Crystal & Case & Method & Remark & Thermochemical threshold at 0 K [eV] \\
\hline
the gas-phase ion-pair formation e⁻ + InH2(NMe2) → InH2⁻ + NMe2⁺ (rearranged) + e⁻ & - & r²SCAN-D4//ωB97X-D3(BJ) & not checked against measurements & 7.15 \\
gas-phase dissociative ionization e⁻ + NbCl4(OtBu) → NbCl3(OtBu) + Cl⁺ + 2 e⁻ & - & r²SCAN-D4//ωB97X-D3(BJ) & not checked against measurements & 16.46 \\
gas-phase dissociative electron attachment e⁻ + Zr(OMe)3(OSiMe3) → Zr(OMe)3⁻ + OSiMe3 & - & PBE0-D3(BJ)//ωB97X-D3(BJ) & not checked against measurements & 5.30 \\
the gas-phase dissociative ionization e⁻ + W(vtms)(CO)4 → W(vtms)(CO)3⁺ + CO + 2 e⁻ & vtms: vinyltrimethylsilane & PBE0-D3(BJ)//ωB97X-D3(BJ) & not checked against measurements & 8.74 \\
the gas-phase dissociative electron attachment e⁻ + AsMe2(NiPr2) → AsMe(NiPr2)⁻ + CH3 & - & B2GP-PLYP-D3(BJ)//ωB97X-D3(BJ) & not checked against measurements & 1.82 \\
the gas-phase dissociative ionization e⁻ + GaH(NMe2)2 → GaH(NMe2)⁺ + NMe2 + 2 e⁻ & - & CCSD(T)//ωB97X-D3(BJ) & not checked against measurements & 9.88 \\
gas-phase dissociative ionization e⁻ + ScCl3(NCMe) → ScCl2(NCMe)⁺ + Cl + 2 e⁻ & NCMe: acetonitrile & CCSD(T)//ωB97X-D3(BJ) & not checked against measurements & 11.14 \\
gas-phase dissociative electron attachment e⁻ + BCl(NMe2)2 → BCl(NMe2)⁻ + NMe2 & - & CCSD(T)//ωB97X-D3(BJ) & not checked against measurements & 4.18 \\
gas-phase ion-pair formation e⁻ + Si(OMe)3(acac) → Si(OMe)3⁺ + acac⁻ + e⁻ & acac: acetylacetonato & ωB97M-V//ωB97X-D3(BJ) & not checked against measurements & 7.74 \\
gas-phase ion-pair formation e⁻ + PtMe3(NH2) → PtMe2(NH2)⁺ + CH3⁻ + e⁻ & - & ωB97M-V//ωB97X-D3(BJ) & not checked against measurements & 9.29 \\
gas-phase dissociative electron attachment e⁻ + Y(NH2)(NMe2)2 → Y(NMe2)2⁻ + NH2 & - & ωB97M-V//ωB97X-D3(BJ) & not checked against measurements & 3.46 \\
gas-phase dissociative ionization e⁻ + SeMe(OtBu) → Se(OtBu) + CH3⁺ + 2 e⁻ & - & B2GP-PLYP-D3(BJ)//ωB97X-D3(BJ) & not checked against measurements & 12.19 \\
gas-phase ion-pair formation e⁻ + LaCl2(NMe2) → LaCl2⁻ + NMe2⁺ (rearranged) + e⁻ & - & CCSD(T)//ωB97X-D3(BJ) & not checked against measurements & 8.09 \\
gas-phase dissociative ionization e⁻ + RhCp(NH3) → Rh(NH3)⁺ + Cp + 2 e⁻ & - & CCSD(T)//ωB97X-D3(BJ) & not checked against measurements; a large triples correction & 9.69 \\
gas-phase dissociative electron attachment e⁻ + Te(tBu)Cl → TeCl + tBu⁻ & - & PBE0-D3(BJ)//ωB97X-D3(BJ) & not checked against measurements & 2.23 \\
gas-phase ion-pair formation e⁻ + ZrCl(NMe2)2 → ZrCl(NMe2)⁻ + NMe2⁺ (rearranged) + e⁻ & - & B2GP-PLYP-D3(BJ)//ωB97X-D3(BJ) & not checked against measurements & 9.03 \\
gas-phase dissociative electron attachment e⁻ + TaCl3(OiPr)2 → TaCl2(OiPr)2⁻ + Cl & - & PBE0-D3(BJ)//ωB97X-D3(BJ) & not checked against measurements & 3.09 \\
gas-phase dissociative electron attachment e⁻ + As(NMe2)3 → As(NMe2)2 + NMe2⁻ & - & CCSD(T)//ωB97X-D3(BJ) & not checked against measurements & 2.03 \\
gas-phase dissociative electron attachment e⁻ + Hnacnac → CH3NHC(CH2)CHC(CH3)NCH3⁻ + H & parent molecule: N,N'-dimethyl-2,4-pentanediimine (enamine) & CCSD(T)//ωB97X-D3(BJ) & not checked against measurements & 2.43 \\
gas-phase dissociative electron attachment e⁻ + As(NEtMe)2(OH) → As(NEtMe)(OH)⁻ + NEtMe & - & PBE0-D3(BJ)//ωB97X-D3(BJ) & not checked against measurements & 1.65 \\
the gas-phase dissociative ionization e⁻ + HfCl3(hmds) → HfCl2(hmds) + Cl⁺ + 2 e⁻ & hmds: bis(trimethylsilyl)amido & ωB97M-V//ωB97X-D3(BJ) & not checked against measurements & 18.25 \\
the gas-phase dissociative electron attachment e⁻ + MnCp(CO)2(CNMe) → Mn(CO)2(CNMe) + Cp⁻ & CNMe: methyl isocyanide & PBE0-D3(BJ)//ωB97X-D3(BJ) & not checked against measurements; the double hybrid and the other functionals disagree & 2.48 \\
the gas-phase ion-pair formation e⁻ + La(NH2)(OiPr)2 → La(OiPr)2⁺ + NH2⁻ + e⁻ & - & ωB97M-V//ωB97X-D3(BJ) & not checked against measurements & 7.89 \\
gas-phase dissociative electron attachment e⁻ + MoCp(OMe) → Mo(OMe) + Cp⁻ & - & CCSD(T)//ωB97X-D3(BJ) & not checked against measurements & 2.57 \\